First-principles data

Calculations on cubic tripotassium vanadate (K3VO4) in P213 with r2SCAN yield a net spin moment of 0.0 μ_B/atom.
Calculations on tetragonal Be3MgTe4 in P-4m2 with r2SCAN+rVV10 yield a V/N of 25 Å^3/atom.
With r2SCAN, we obtain for the (100) surface of monoclinic CuNi7Ge4 in Pm (slab: large) an energy of hydrogen adsorption with the regularized-restored SCAN (r²SCAN) functional of -0.17 eV.
Calculations on Ca2Sc8Pt9 in P4/mmm with r2SCAN yield a V/N of 19 Å^3/atom.
Calculations on orthorhombic Au9MgK2 in Pmna with r2SCAN yield a K0 of 82 GPa.
With vdW-DF-cx, we obtain for Ta2ReAu2 in I4/mmm a net spin moment of 0.0 μ_B/atom.
With HSEsol, we obtain for monoclinic EuAg3MgIr3S8O32 in C2/m a V/N of 12 Å^3/atom.
Calculations on the (010) surface of monoclinic Cs2GeSe3 in C2/m with r2SCAN yield a surface formation energy of 0.1 J m-2.
Calculations on orthorhombic FeMn5 in Cmmm with r2SCAN yield a maximum local magnetic moment of 3.55 Bohr magnetons, a saturation magnetization of 0.00 T, an abs((N_↑ − N_↓)/(N_↑ + N_↓)) at EF of 0.00 % and an energy gain of the FM state over the most stable alternative spin configuration of -178 meV per magnetic atom.
With r2SCAN, we obtain for the (2-1-12) surface of HfTi2O6 in P-31m a surface formation energy of 1.2 J m-2.
With r2SCAN, we obtain for orthorhombic AlGeAsO6 in Pmn21 a net spin moment of 0.0 μ_B/atom.
With r2SCAN, we obtain for trigonal AlLiP2Se6 in P-31c a net spin moment of 0.0 μ_B/atom.
Calculations on NiFeZr4Ru3Te4 in P-43m with r2SCAN+rVV10 yield a heat of formation of -0.5 eV/atom.
With r2SCAN+rVV10, we obtain for tetragonal Sn2ZnSb in I-42d a V/N of 31 Å^3/atom.
With band alignment in G0W0 (on r2SCAN's bands), we obtain for the (001) surface of orthorhombic sodium amidoborane (NaBNH5) in Pbca an IP (G0W0, most stable surface) of 7.18 eV and a depth of the G0W0 conduction band minimum below the vacuum level at the most stable surface of -0.36 eV.
With r2SCAN, we obtain for the (0001) surface of hexagonal V5B12 in P6/mmm a WF of 6.5 eV.